DFT results

PBE gives Na₂NiO₂ (I4/mmm) a transverse acoustic velocity v_T in polycrystalline form of 1.861 km s⁻¹ and a Debye characteristic temperature from elastic data of 232.0 K.